Computed values

r2SCAN+rVV10 predicts that a surface Y atom (bonded to 5 O, and to Cl of the adsorbate; 0.9 Å below the adsorbate-free surface's top heavy atom; one of 3 alike) beside reacted SiMe3Cl (split into C3H9Si (on O and Y) and Cl (on Y)) on pristine bixbyite-type Y2O3(111) (areal coverage of 0.52 per square nanometer) (remark: other products may be lower) has a minimum Y–O bond length of 2.19 Å, a longest Y–O bond length of 2.35 Å and a surface–adsorbate Y–Cl bond length of 2.89 Å.